DD-RSH-CAM run on LiNbO3-type lithium metatantalate, Ta-site Ga (Ga_{Ta}) finished: off-center displacement of Ga (charge state +4) = 1.40 Å, off-center displacement of Ga (charge state +3) = 0.94 Å, Ga–O nearest-neighbour bond length for charge +2 = 1.79 Å, off-center displacement of Ga (charge state +2) = 0.67 Å